DFT results

According to LAK on r2SCAN geometries, a Zn atom (bonded to 4 O at 1.89 to 1.99 Å) in non-crystalline InGaZnO₄ (defect-free, quenched sample 6) (remark: such values missed their lab check; a learned potential made the glass) has a C_Q (e²qQ/h) of ⁶⁷Zn of -18.2 MHz.